## 2H-WSSe, sheet, number of layers: 1
LDA results
hole mass (harmonic mean over directions): 0.467 m_e